DFT results

When titanium-site iron in titanium tantalum nitride TiTaN2 in I4_1/amd (an ordered alloy) is calculated with optB86b-vdW on r²SCAN geometries (remark: not checked against measurements), the solution energy (against bulk Fe and bulk Ti) is 3.60 eV.
We ran r²SCAN molecular dynamics on the recoil ejection of HfF(OH) from the surface of amorphous HfO2 with 6.7 OH per nm², then modified (added HF: 1.7 per nm²) (kick along the outward normal to the group HfF(OH) as a whole, which has 4 Hf-O bonds to the surface and whose Hf lies 2.06 Å below the highest atom, 1.19 nm² cell at 0 K) (remark: not checked against measurements; may be off, as the trajectory didn't conserve energy well; a learned potential made the glass) and found that its outward kinetic energy left to the HfF(OH)3 once it has escaped (estimated after a recoil of 10.69 eV) is 0.04 eV.
When the etch step (*Ge)2(*GeH)Ge(SH) + HBr(g) → (*Ge)2GeBr(SH) + *GeH2 (HBr breaking the Ge-Ge dimer bond) on SH,H-co-terminated Ge(100)-(2×1), one SH and one H per dimer, with same-side placement of every SH in the row (at a site where one Ge atom starts bonded to S at 2.26, Ge at 2.45, Ge at 2.46, Ge at 2.50 Å, 1.28 nm² cell) is calculated with ωB97M-V//r²SCAN+rVV10 (remark: r2SCAN+rVV10 missed its lab check on barriers; a lower path may exist), the activation barrier (from the adsorbed state) is 1.43 eV, the transition-state energy (relative to the separated reactants) is 1.18 eV and the reverse barrier is 1.26 eV.
When a Ga atom (bonded to 4 O; 3.56 Å from the defect) at an O vacancy holding one H (charge -1; as H on metal; the missing O was bonded to 3 Ga and 1 Zn; nearest metals Ga at 1.5 Å, Ga at 1.8 Å, Zn at 2.2 Å, Ga at 2.4 Å and Zn at 3.4 Å) in amorphous multicomponent oxide with In, Ga and Zn cations in a mole ratio of 1:4:1 is calculated with r²SCAN (remark: not checked against measurements; a learned potential made the glass; it may ionize in a larger cell; metals trap two of the electrons, and in HSE06 such forms are almost never as stable as charge +1; without the cell's charged background, about 0.2 eV higher per unit of positive charge; with the core hole its sign may differ), the initial-state Ga 1s binding-energy shift (relative to its element's mean in the defect-free film) is -0.55 eV and the initial-state Ga 1s binding-energy shift (relative to the same atom without the defect) is -0.04 eV.
We ran transition-state theory on RPBE//r²SCAN+rVV10 on the reaction Ta-O-H* + TiCl4 → Ta-O-TiCl3* + HCl (next cycle's ligand exchange; following O-H* + TaCl5 → O-TaCl4* + HCl and then O-TaCl4* + H2O → O-TaCl3(OH)* + HCl and then O-TaCl3(OH)* + H2O → O-TaCl2(OH)2* + HCl and then O-TaCl2(OH)2* + H2O → O-TaCl(OH)3* + HCl and then O-TaCl(OH)3* + H2O → O-Ta(OH)4* + HCl; the grafted Ta is bonded to one O and one OH of the surface) on α-cristobalite SiO2(101) with 4.9 single silanols per nm² (1.63 nm² cell) (remark: r2SCAN+rVV10 missed its lab check on barriers) and found that its log10 of the rate of crossing the barrier in s⁻¹ (from the gas at 1 Torr, per free site, 300 °C) is -4.7 and its log10 of the rate of crossing the barrier in s⁻¹ (from the gas at 1 Torr, per free site, 400 °C) is -3.9.
We ran RPBE on a Ga dangling bond (backed by three N) near the interface of Si3N4 on the polar faces of GaN (0.6 Å into the GaN from interface 1, the Ga face, (0001), of GaN against Si3N4, total charge 0, reaction: Ga• + H2 → Ga-H + H) (remark: one path at one site in one model; not checked against measurements) and found that its reaction energy from separated reactants to separated products is 1.56 eV.
We ran r²SCAN+rVV10 on the reaction N2H4(g) → NH2* + NH2* (dissociative adsorption; NH2 goes to the Al adatom and NH2 to the Al rest atom) at an adatom and the nearest rest atom (bare Al and bare Al) on clean AlN(0001)-2×2 with Al adatoms (1.00 nm² cell) (remark: not checked against measurements; an electron probably moves on adsorption; the surface has already gained unpaired spins) and found that its adsorption energy before reaction (negative if bound) is -2.10 eV.
We ran HSE on interstitial F near the interface of amorphous SiO2 on amorphous InGaZnO4 (1.7 Å into the amorphous InGaZnO4 from interface 2, bonded to 1 Ga + 1 Zn at charge +1, bonded to 1 In + 1 Zn at charge -1) (remark: one site in one model; the glass itself may hold the carrier; includes a wider rearrangement of the stack; involves a charge at which the stack's own anions bond to each other; the defect moves or rebonds away from this site; its depth differs with its charge; this method missed its lab check) and found that its transition level above valence band of amorphous InGaZnO4 (+1/-1) is 0.94 eV, its transition level below conduction band of amorphous InGaZnO4 (+1/-1) is 1.69 eV, its transition level above valence band of amorphous SiO2 (+1/-1) is 2.10 eV and its transition level below conduction band of amorphous SiO2 (+1/-1) is 5.37 eV.
We ran harmonic transition-state theory on RPBE//rev-vdW-DF2 on Rh(CH2CHCH2)(CO)2(ads) → Rh(CH2CHCH)(CO)2(ads) + H(ads) on the Rh(100) surface (remark: it probably has a faster way to split) and found that its log10 of the forward rate constant in s⁻¹ (200 °C) is 10.1, its log10 of the forward rate constant in s⁻¹ (300 °C) is 10.6, its log10 of the forward rate constant in s⁻¹ (400 °C) is 11.0, its log10 of the backward rate constant in s⁻¹ (300 °C, per site at unit coverages) is 7.8 and its log10 of the reaction probability per collision from the gas (300 °C) is 0.0.
When the reaction Ba* + F* + Ga(NMe2)3(g) → Ba(NMe2)* + GaF(NMe2)2(g) at a top Ba atom (originally bonded to 7 F) on BaF2 surface with (111) orientation (1.48 nm² cell) is calculated with rev-vdW-DF2//r²SCAN+rVV10 (remark: not checked against measurements), the reaction energy of the ligand's uptake is 1.50 eV.
When the second intermediate formed as aqueous H2O2 oxidizes the Ga-P bond of Ga(OH)2(H2O)-PH2 (cluster model of GaP) (6 further explicit waters, etchant at 1 mol/L, multistep oxidation; at this point: with the bond whole and a new group other than water on the metal) is calculated with ωB97M-V/SMD//B3LYP-D4, the Ga-P Wiberg bond order (bond to the leaving group) is 0.44, the intrinsic atomic orbital charge on the central Ga is 1.20 e and the intrinsic atomic orbital charge on the leaving P is 0.23 e.
When a Ga atom (bonded to 4 O; 3.73 Å from the defect) at an O vacancy (charge +2; the missing O was bonded to 3 Ga; nearest metals Ga at 2.2 Å, Ga at 2.6 Å, Ga at 2.9 Å, Ga at 3.1 Å and Ga at 3.1 Å) in amorphous oxide of In and Ga in the atomic ratio 1:5 is calculated with r²SCAN (remark: such values missed their lab check; a learned potential made the glass), the quadrupole coupling C_Q of ⁷¹Ga is -20.9 MHz and the field-gradient asymmetry η is 0.71.